At the r2SCAN-D4/SMD//B3LYP-D4 level, the aqueous cleavage of the Si-H bond of SiH-H on an edge of a ten-atom cage cut from silicon and capped with H, as on a (100) face (a cluster model of silicon) by HF (3 further explicit waters, etchant at 1 mol/L, associative path) (remark: this method missed its lab check; the change with temperature is unreliable) shows a log10(k_Eyring/s⁻¹) per bond at 80 °C with 1 mol/L etchant of 0.3.
According to ωB97M-V/C-PCM//B3LYP-D4, the aqueous oxidation of the Ge-H bond of GeF3-H by peracetic acid (3 further explicit waters, etchant at 1 mol/L, multistep oxidation) (remark: this method missed its lab check; the change with temperature is unreliable; probably too high, as this functional overestimates saddles with a long O-O bond; ωB97M-V's barriers for Ge and SiGe are far above those from measured etch rates) has a log10(k_Eyring/s⁻¹) per bond at 80 °C with 1 mol/L etchant of -5.1.
According to LC-ωPBE-D3(BJ)/SMD//B3LYP-D4, the aqueous cleavage of the In-O bond of In(OH)2(H2O)-OIn(OH)2(H2O) (a cluster model of In2O3) by two HF (3 further explicit waters, etchant at 1 mol/L, its parts already together, a path on which the metal first binds the new group) (remark: this method missed its lab check; the change with temperature is unreliable; the metal has fewer neighbors than in many solids, so may react far more easily than its film; the metal may hold too few waters; ωB97M-V's barriers on metals are below measured ones; forms with a further bridge, which can be much lower, were left out) has a base-10 logarithm of the per-bond Eyring rate in s⁻¹ at 80 °C and a pre-associated etchant concentration of 1 mol L⁻¹ of 7.2.
At the PBE0-D3(BJ)/SMD//B3LYP-D4 level, the aqueous-phase scission of the Si-C linkage by F⁻ in the Si(OSiH₃)₃-CH₃ cluster representing a low-κ organosilicate dielectric (3 further explicit waters, etchant at 1 mol/L, associative path) (remark: this method missed its lab check; the change with temperature is unreliable; B3LYP-D4 and ωB97M-V disagree, so the saddle may be misplaced) shows a log10(k_Eyring/s⁻¹) per bond at 80 °C with 1 mol/L etchant of -18.0.
According to LC-ωPBE-D3(BJ)/SMD//B3LYP-D4, Si–O bond hydrolysis of SiF₃-OH in water (3 further explicit waters, in pure water, associative path) (remark: this method missed its lab check; the change with temperature is unreliable) has a log10 of the Eyring rate constant per bond (s⁻¹) in pure water at 80 °C of 7.9 and a log10 of the Eyring rate constant per bond (s⁻¹) in pure water at 160 °C of 7.4.
According to PBE0-D3(BJ)/SMD//B3LYP-D4, the aqueous oxidation of the Si-Si bond of SiF2-Si on an edge of a ten-atom cage cut from silicon and capped with H, as on a (100) face (a cluster model of silicon) by peracetic acid (3 further explicit waters, etchant at 1 mol/L, multistep oxidation) (remark: this method missed its lab check; the change with temperature is unreliable) has a log10(k_Eyring/s⁻¹) per bond at 80 °C with 1 mol/L etchant of 4.4.
At the LC-ωPBE-D3(BJ)/SMD//B3LYP-D4 level, Ge–H bond scission by OH⁻(aq) in the SiGe model cluster Ge(SiH₃)(OH)₂–H (3 further explicit waters, etchant at 1 mol/L, associative path) (remark: this method missed its lab check; the change with temperature is unreliable; ωB97M-V's barriers for Ge and SiGe are far above those from measured etch rates) shows a log10(k_Eyring/s⁻¹) per bond at 80 °C with 1 mol/L etchant of -3.0.
At the ωB97M-V/C-PCM//B3LYP-D4 level, the aqueous cleavage of the Si-N bond of Si(NH2)3-N(SiH3)2 (a cluster model of silicon nitride) by water (helped by ethylenediamine) (3 further explicit waters, etchant at 1 mol/L, associative path) (remark: this method missed its lab check; the change with temperature is unreliable; probably overstates the barrier, as another protonated group would leave first; ωB97M-V's Si-N barriers are far below those from measured etch rates) shows a log10(k_Eyring/s⁻¹) per bond at 80 °C with 1 mol/L etchant of -1.3.
According to PBE0-D3(BJ)/SMD//B3LYP-D4, the reaction Si(OH)₃-SiH₃ + F⁻ (Si-Si cleavage, aqueous, Si cluster model) (1 further explicit water, etchant at 1 mol/L, associative path) (remark: this method missed its lab check; the change with temperature is unreliable; with so few waters the separated reactants lie too high, so the etchant seems too reactive) has a log10(k_Eyring/s⁻¹) per bond at 80 °C with 1 mol/L etchant of 8.7.
According to LC-ωPBE-D3(BJ)/SMD//B3LYP-D4, the cleavage of the Si–O bond by aqueous F⁻ in the Si(OH)F₂-OSiH₃ cluster model of SiO₂ (no further explicit waters, etchant at 1 mol/L, associative path) (remark: this method missed its lab check; the change with temperature is unreliable; with so few waters the separated reactants lie too high, so the etchant seems too reactive) has a log10(k_Eyring/s⁻¹) per bond at 80 °C with 1 mol/L etchant of -1.7.
At the LC-ωPBE-D3(BJ)/SMD//B3LYP-D4 level, the aqueous cleavage of the Hf-O bond of HfF3-OSi(OH)3 (a cluster model of a silicate of Hf) by HF2⁻ (3 further explicit waters, etchant at 1 mol/L, a path on which the metal first binds the new group) (remark: this method missed its lab check; the change with temperature is unreliable; the metal has fewer neighbors than in many solids, so may react far more easily than its film; the metal may hold too few waters; ωB97M-V's barriers on metals are below measured ones; forms with a further bridge, which can be much lower, were left out) shows a log10(k_Eyring/s⁻¹) per bond at 80 °C with 1 mol/L etchant of 6.3.
At the ωB97M-V/C-PCM//B3LYP-D4 level, the cleavage of the Ge–H bond in the SiGe cluster model GeH₂(SiH₃)–H by HF in aqueous solution (3 further explicit waters, etchant at 1 mol/L, direct path with no adduct) (remark: this method missed its lab check; the change with temperature is unreliable; ωB97M-V's barriers for Ge and SiGe are far above those from measured etch rates) shows a log10(k_Eyring/s⁻¹) per bond at 80 °C with 1 mol/L etchant of -11.4.
At the DLPNO-CCSD(T)/CBS//B3LYP-D4 plus ωB97M-V/SMD solvation level, the aqueous cleavage of the Si-B bond of Si(OH)3-BH3⁻ (a cluster model of boron-doped silicon) by water (3 further explicit waters, in pure water, direct path with no adduct) (remark: this method missed its lab check; the change with temperature is unreliable) shows a log10 of the Eyring rate constant per bond (s⁻¹) in pure water at 80 °C of -10.7 and a log10 of the Eyring rate constant per bond (s⁻¹) in pure water at 160 °C of -8.1.
According to LC-ωPBE-D3(BJ)/SMD//B3LYP-D4, the aqueous cleavage of the Si-O bond of SiF3-OSi(OH)2F (a cluster model of SiO2) by F⁻ (3 further explicit waters, etchant at 1 mol/L, associative path) (remark: this method missed its lab check; the change with temperature is unreliable) has a log10(k_Eyring/s⁻¹) per bond at 80 °C with 1 mol/L etchant of 6.1.
At the LC-ωPBE-D3(BJ)/SMD//B3LYP-D4 level, the aqueous reaction between the F⁻ anion and Si(OH)₃-CH₂SiH₃ (a cluster analogue of SiC or SiCO) that breaks the Si–C linkage (1 further explicit water, etchant at 1 mol/L, associative path) (remark: this method missed its lab check; the change with temperature is unreliable; B3LYP-D4 and ωB97M-V disagree, so the saddle may be misplaced; with so few waters the separated reactants lie too high, so the etchant seems too reactive) shows a log10(k_Eyring/s⁻¹) per bond at 80 °C with 1 mol/L etchant of -4.7.
According to ωB97M-V/C-PCM//B3LYP-D4, the aqueous cleavage of the Si-O bond of Si(CH(CH3)2)(OH)2-OSiH3 (a cluster model of a low-k film or a silane's monolayer) by HF2⁻ (3 further explicit waters, etchant at 1 mol/L, associative path) (remark: this method missed its lab check; the change with temperature is unreliable) has a log10(k_Eyring/s⁻¹) per bond at 80 °C with 1 mol/L etchant of 1.6.